## AuMn [Pm-3m], with the lattice vectors of AuZn
DFT-PBEsol results
DOS near E_F (about ±0.2 eV): 0.648 states/eV per atom
Fermi velocity averaged over the Fermi surface: 5.761 10⁵ m/s
spin polarization near E_F: -51.05 %
largest single-site spin moment (m_max): 3.751 μB
Drude plasma energy ħω_p averaged over directions: 7.210 eV
(ρλ)_avg over directions: 7.439 10⁻¹⁶ Ω m²
experiment: unstrained AuMn (CsCl type, tetragonally distorted at room temperature, P4/mmm): ordered moment = 4.6 μB (for Mn, extrapolated to 0 K)

## GaAlAsSb [R3m]
PET-MAD-S 1.6 (machine-learned potential) results
compression modulus: 59 GPa